{"compound": "TiCl2", "space_group": "#160", "system": "freestanding sheet, N = 2 layers", "method": "r²SCAN+rVV10", "electron effective mass [m0]": 1.49}
{"compound": "Co3WTi4 (1 1 0)", "space_group": "#123", "system": "thickness t = 10.7 Å", "method": "MACE-MPA-0 (machine-learned potential)", "surface energy γ [J/m2]": 2.07}
{"compound": "Al5Ni2Rh2Ir", "space_group": "#123", "method": "LDA", "remark": "doubtful: it includes the strain energy of another functional's geometry", "E_form [eV atom⁻¹]": -0.89}
{"compound": "lakargiite (ZrCaO3)", "system": "S_O (4-fold site), 1/24 substitution", "method": "PBEsol", "unit cell dimension a [Å]": 5.723, "lattice parameter b [Å]": 8.219, "unit cell dimension c [Å]": 5.593, "avg. dopant–NN distance (4 neighbors) [Å]": 2.546, "relative change in volume per atom [%]": 3.111}
{"compound": "Pt (1 1 0)", "system": "thickness t = 9.7 Å", "method": "TM", "surface energy γ [J/m2]": 2.54, "expt.": "Pt (Fm-3m): mean surface energy = 2.28 J/m² (at the melting point)"}
{"compound": "SrAuZn2Ge", "space_group": "Fmm2", "method": "MACE-MPA-0 (machine-learned potential)", "incompressibility [GPa]": 63}
{"compound": "NbTiO4 (1 0 0)", "space_group": "#51", "system": "thickness t = 7.8 Å", "method": "r2SCAN", "remark": "doubtful", "electron work function [eV]": 3.94}
{"compound": "In6Ga12As3Bi2Sb13", "space_group": "P3", "system": "far pair", "method": "TPSS", "remark": "doubtful: it includes the strain energy of another functional's geometry", "binding energy Eb of the defect pair (negative for attraction) [eV]": -0.048}